Calculated properties

Np2C in R-3m, no spin by r2SCAN+rVV10 -> volume per atom 15.2 A^3/atom
KScBr4 in C2/c by DFT (r2SCAN) -> ΔHf -1.97 eV per atom
BiRbSe2 in R-3m by r2SCAN+rVV10 -> crystallographic density Dx 5.94 g/cm^3, decomposition energy (negative if stable) -43 meV/atom, energy of cohesion 3.11 eV per atom
ReLiO2F4 in C2221 by DFT (r2SCAN) -> ΔHf -2.40 eV per atom
Ba4RbSb3O in I4/mcm by r2SCAN+rVV10 -> volume per atom 36.7 A^3/atom
FeTlF4 in P21/c by DFT (PBE) -> maximum on-site magnetic moment 3.80 Bohr magnetons, saturation magnetic polarisation Js 0.00 T, energy by which FM order is favored over the best competing order -165 meV per magnetic atom
Ta2PbO6 in R3m by DFT (r2SCAN) -> volume per atom 13.9 A^3/atom
B1 CdSe by DFT (r2SCAN) -> magnetization M 0.00 Bohr magnetons per atom
V2O5 in C2/m by r2SCAN+rVV10 -> me* 3.96 m₀
GdMoB2 in Pnma by DFT (r2SCAN) -> crystallographic density Dx 8.52 g/cm^3, decomposition energy (negative if stable) 99 meV/atom, energy of cohesion 5.91 eV per atom, electronic DOS g(EF) 0.49 per eV per atom
kawazulite (Bi2Te2Se) by r2SCAN+D4 -> magnetization M 0.00 Bohr magnetons per atom
AuLiF6 in P63/m by DFT (r2SCAN) -> volume per atom 12.6 A^3/atom
SrBaS2 in R-3m by r2SCAN+rVV10 -> volume per atom 29.9 A^3/atom
TaRhSn in F-43m, temperature: 900, doping: 20 by a constant relaxation time in r2SCAN with spin-orbit coupling -> Seebeck coefficient at 900 K and an electron concentration of 10²⁰ cm⁻³ in the constant relaxation time approximation -233 uV/K, p-type Seebeck coefficient S (CRTA, p = 10²⁰ cm⁻³, T = 900 K) 474 uV/K
Ag2S in Cmcm by DFT (r2SCAN) -> crystallographic density Dx 6.73 g/cm^3, decomposition energy (negative if stable) -46 meV/atom, energy of cohesion 3.02 eV per atom [experimental value: Ag2S (P21/c): cohesive energy = 3.03 eV per atom (heats of formation); Ag2S (acanthite, P21/c): density = 7.2 g/cm³ (printed as specific gravity)]
PbCsF3 in R3c by DFT (r2SCAN) -> crystallographic density Dx 5.97 g/cm^3, decomposition energy (negative if stable) -15 meV/atom, energy of cohesion 3.93 eV per atom [experimental value: PbCsF3 (Pm-3m): density = 6 g/cm³]